Simulation summary

Calculations on the etch step *Ga + *OH + HF(g) + H2O(g) → *Ga-F + H2O(g) + H2O(g) (HF turning OH into H2O, with H2O as the proton's relay) on hydroxylated β-Ga2O3(010) slab with a terminal OH density of 5.8 nm⁻² and a bridging OH density of 5.8 nm⁻² (periodic slab with a lateral area of 1.37 nm²) with r2SCAN+rVV10 yield a r(Ga–F) (newly formed bond, product) of 1.87 Å.